Task: estimate the HSE06 hybrid DFT result for the (100) surface plane of BiLiSr in #62 (12.1-Å-thick slab).
Answer: VBM depth below vacuum 4.00 eV

Task: estimate the WC result for the (100) surface plane of CdO5Zn4 in #82 (7.3-Å-thick slab).
Answer: VBM depth below vacuum 5.85 eV